r²SCAN run on trigonal BaPdPt2Si2 (P-3m1) (remark: metallic, and in good metals electrons carry most of the heat) finished: B/G ratio = 2.78, longitudinal wave velocity = 4.08 km/s, transverse wave speed cT = 2.01 km/s, Debye-averaged speed of sound = 2.26 km/s, Debye temp. = 249 K, minimum lattice thermal conductivity = 0.62 W m-1 K-1
r2SCAN+rVV10 run on tetragonal Ag2ZnSiTe4 (I-42m) finished: B/G ratio = 3.15, longitudinal wave velocity = 3.51 km/s, transverse wave speed cT = 1.66 km/s, Debye-averaged speed of sound = 1.87 km/s, Debye temp. = 180 K, minimum lattice thermal conductivity = 0.40 W m-1 K-1
r2SCAN+rVV10 run on rhombohedral In4SnSe8 (R3m) finished: B/G ratio = 2.96, longitudinal wave velocity = 3.47 km/s, transverse wave speed cT = 1.68 km/s, Debye-averaged speed of sound = 1.88 km/s, Debye temp. = 187 K, minimum lattice thermal conductivity = 0.42 W m-1 K-1
r²SCAN run on tetragonal BaPt2S3 (P4_12_12) finished: B/G ratio = 3.63, longitudinal wave velocity = 3.60 km/s, transverse wave speed cT = 1.61 km/s, Debye-averaged speed of sound = 1.82 km/s, Debye temp. = 191 K, minimum lattice thermal conductivity = 0.47 W m-1 K-1